## AlN(10-10) surface with every topmost Al capped by one NH2 and every topmost N by one H, Br atom (no bond to the surface; accepting 4 H bonds from N) of reacted HBr (split into Br (with no bond to the surface) and H (on N)), θ = 1.08 nm⁻²
r2SCAN on r2SCAN+rVV10 geometries results
remark: other products may be lower
Bader charge of Br (ground state): -0.76 e
Bader charge of Br (with the core hole, counting its charge): 0.04 e
adsorbate's gain of Bader electrons with the core hole (which overstates the charge transfer): 0.20

## an extra Br atom in amorphous WN, in one cell, at the most stable site, with nearby atoms W 2.62, W 2.65, N 2.77, N 2.97, W 2.99, W 3.03, W 3.06, W 3.10, W 3.26, W 3.27 Å away
r2SCAN meta-GGA results
remark: a most stable site has a host atom moved to another place, and a lower one may have been missed; a learned potential made the glass
Bader charge of Br: -0.56 e
rough partial volume of Br: 10.9 Å³
largest displacement of a host atom (one of N): 2.23 Å